Computed values

According to r2SCAN molecular dynamics, the recoil ejection of Cl from the surface of H-capped Si0.5Ge0.5(100)-(2×1) surface (one H per dimer atom) in which 3.3 H per nm² have been exchanged for Cl (5.075 eV Cl recoil perpendicular to and away from the surface, outermost site, 1 Cl–Si surface bond, cell area 1.22 nm², 0 K, one run) has a change in potential energy ΔU at t = 10.13 fs of 0.88 eV, a change in potential energy ΔU at t = 22.36 fs of 2.03 eV, a change in potential energy ΔU at t = 35.56 fs of 2.93 eV, a change in potential energy ΔU at t = 53.16 fs of 3.77 eV and a change in potential energy ΔU at t = 77.36 fs of 4.00 eV.
According to r2SCAN molecular dynamics, one impact of a neutral 35 eV Ar atom on F-terminated Si(100)-(2×1) (one F per dimer atom) (normal incidence (polar angle 0°), impact parameter 0.1 Å to the highest atom (F), 0.11 Å to F 1.5 Å above the top and 0.60 Å to Si at the top, slab temperature 0 K, depths below the host's topmost atom, negative above) (remark: one trajectory, not a mean) has a change in potential energy ΔU at t = 1 fs of -0.01 eV, a change in potential energy ΔU at t = 6 fs of 0.14 eV, a change in potential energy ΔU at t = 11 fs of 2.10 eV, a change in potential energy ΔU at t = 16.6 fs of 12.31 eV, a change in potential energy ΔU at t = 19.4 fs of 15.97 eV and a change in potential energy ΔU at t = 32.2 fs of 4.43 eV.